Computed values

PBEsol run on Ga2Al2As3Sb in Pmm2, Te substituting for Sb, 1 in 4 finished: substitution energy = 0.3 eV